| Crystal | Symmetry | Case | Method | Remark | Result |
|---|---|---|---|---|---|
| amorphous InGaZnO4 surface with 6.9 OH groups per nm² | - | band of the antisymmetric deformation of CH3 bonded to Al (2 modes per cell) at the reacting site before the step O-AlMe(OiPr)* + H2O → O-Al(OH)(OiPr)* + CH4 (earlier: AlMe2(OiPr) monomer binds at O-H and loses Me as CH4), 1.2 nm² cell | rev-vdW-DF2 | not checked against measurements; one small patch, and a learned potential made the glass | absolute IR intensity A per cell (E-field perpendicular to the surface) 0.0 km/mol |
| gaseous La(OH)(OEt)2 | - | name: diethoxo(hydroxo)lanthanum | r2SCAN-D4//ωB97X-D3(BJ) | not checked against measurements | vertical IP 8.23 eV; adiabatic ionization energy 7.92 eV; vertical first electron affinity 0.38 eV; adiabatic electron affinity (EA_a) 0.46 eV; anion VDE 0.57 eV |
| reaction Al(C2H5)3* → Al(C2H5)2* + C2H5* on Al-terminated RuAl(100) precovered with 2.5 Me-amd per nm² | - | 1.61 nm² cell, Me-amd: N,N'-dimethylacetamidinate | harmonic transition-state theory on rev-vdW-DF2 | this method missed its lab check on clean surfaces' barriers; the layer rearranges into a higher form than its reference, and a lower one may exist; may be too fast, as any rise to the separated fragments isn't counted | log10 of the forward rate constant in s⁻¹ at 200 °C 3.9; log10 of the forward rate constant in s⁻¹ at 300 °C 5.5; log10 of the forward rate constant in s⁻¹ at 400 °C 6.6; log10 of the reactive uptake coefficient at 300 °C, excluding site blocking by the layer -7.5 |
| regular Si-O bond near the o-HfO2(100)/a-SiO2 interface | - | 0.6 Å into the amorphous SiO2 from interface 1, total charge 0, reaction: Si-O + H2 → Si-H + H-O | HISS + transition-state theory with a kT/h prefactor | one path at one site in one model; may include a change elsewhere in the stack; not checked against measurements | log₁₀ of the forward reaction rate (s⁻¹) including zero-point energy at 125 °C -25.3; log₁₀ of the forward reaction rate (s⁻¹) including zero-point energy at 400 °C -9.5; log10(k_reverse [s⁻¹]) at 125 °C, incl. ZPE 6.1; log10(k_reverse [s⁻¹]) at 400 °C, incl. ZPE 9.1 |
| CoCl2 (10-14) with one CoCl2 unit added | - | reaction Co* + 2 Cl* + 2 Hacac(g) → Co(acac)2(g) + 2 HCl(g) at the added Co atom (originally bonded to 4 Cl), 1.49 nm² cell | HSE06-D3(BJ)//r2SCAN+rVV10 | r2SCAN+rVV10 missed its lab check on which materials etch; another spin state is close in energy | overall reaction energy, normalised to the number of atoms removed 0.97 eV |
| HfZrO4 | Pc | native oxygen interstitial (O_i), net spin 1 μB at charge -1 and 0 μB at charge -2 | HISS | one charge is never the lowest (negative U); the host also self-traps holes; such values missed their lab check | classical (Franck-Condon) emission energy for radiative hole capture at charge -2 0.55 eV; optical ionization energy (vertical) for hole detrapping from charge -1 4.26 eV |
| amorphous In-Ga-Zn-O (In:Ga:Zn = 2:3:1) | - | O atom (bonded to 1 In, 1 Ga and 1 Zn; 3.49 Å from the defect) at interstitial H (charge -1; as H on metal; nearest metals Ga at 1.6 Å, Ga at 2.3 Å, Ga at 2.5 Å, Ga at 2.7 Å and Ga at 3.0 Å) | DFT-r2SCAN | such values missed their lab check; a learned potential made the glass; usually not the lowest form at this charge | NQCC C_Q for ¹⁷O 4.82 MHz; EFG tensor asymmetry 0.89 |
| bare monoclinic ZrO2(-111) slab | - | recoil ejection of O from the surface, kick 25° from the outward normal at a random open azimuth to the O atom, which has 2 O-Zr bonds to the surface and is outermost, 1.33 nm² cell at 0 K, one trajectory after a recoil of 13.18 eV | r2SCAN molecular dynamics | - | O restoring force (t = 5.11 fs) 4.74 eV/Å; O restoring force (t = 9.92 fs) 5.52 eV/Å; O restoring force (t = 16.31 fs) 3.47 eV/Å; O restoring force (t = 23.44 fs) 2.49 eV/Å; O restoring force (t = 32.38 fs) 1.72 eV/Å; O restoring force (t = 44.7 fs) 0.98 eV/Å |
| SiHCl3* → SiCl3* + H* on Si-terminated C54-TiSi2(111) with 13.2 F/nm² preadsorbed | - | 1.36 nm² cell | optB88-vdW//rev-vdW-DF2 | the same calculation in rev-vdW-DF2 missed its lab check on clean surfaces' barriers; the barrier may be too high, as the path starts above the reactants' lowest state; the surface itself rearranges; counts from the reactant's rearranged layer; the top may be too high, as its layer is in a higher form than the reactant's; the search may have missed a lower arrangement of the layer; may include a further rebuilding of the surface; the layer is metastable; the clean surface's value is doubtful | difference in gas-referenced transition-state energy between the covered and clean surfaces (covered − clean) 2.12 eV |
| one CO2 molecule on an unsupported monolayer of h-BN perforated by an 16-atom pore with the four-ring pyrene geometry and 10 singly H-capped rim atoms | - | the relaxed defect's two sides differ, and one is called the upper | RPBE-D3(0) on r2SCAN+rVV10 geometries | r2SCAN+rVV10 missed its lab check on the few such cases measured; partly strain, at r2SCAN+rVV10's lattice constant; only a gas that has settled in a well meets a barrier | ΔE (free gas → permeation TS) -0.214 eV |
| gaseous CrOF | - | name: fluorooxochromium | binary-encounter-Bethe (BEB) theory on G0W0 levels//ωB97X-D3(BJ) | not checked against measurements | maximum total electron ionization cross section σ_max 6.40 Å²; incident electron energy at maximum ionization cross section 106 eV |
| an extra La atom in amorphous Si4O5N2 | - | charge +1, mean over cells | DFT-r2SCAN | a learned potential made the glass | Bader charge of La at the migration saddle point 2.29 e; M_tot at the migration TS 0.0 μB; shortest interatomic distance to La at the migration transition state 2.22 angstrom; E_strain(TS) of the amorphous host, migration 8.62 eV |